DFT results

Calculations on TaCsTeO₆ [P312] with PBEsol yield a calculated lowest direct bandgap of 2.099 eV.
With LDA, we obtain for NbCsCl₆ [R3̄m] a calculated lowest direct bandgap of 2.064 eV.
With DD-r²SCANH, we obtain for BaSrHf2O6 [R3] (at 5 GPa) a calculated lowest direct bandgap of 7.443 eV.
Calculations on kesterite Cu2ZnSnSe4 [I-4] (at 4.5 GPa) with HISS+SOC yield a calculated lowest direct bandgap of 1.239 eV. When Cu2ZnSnSe4 (I-4) at ambient pressure is measured, the band gap is 1.0 eV (direct).